orthorhombic VInO4 (Cmcm) | DFT (r2SCAN) | shear modulus G 45 GPa | modulus of elasticity in tension 116 GPa
monoclinic PtMo2P (C2/m) | DFT (r2SCAN) | calculated band gap Eg 0.00 eV
orthorhombic AcTe2S (Cmcm) | DFT (r2SCAN) | net magnetization 0.00 μB per atom
trigonal TiPbTeO6 (P312) | DFT (r2SCAN) | shear modulus G 45 GPa | modulus of elasticity in tension 117 GPa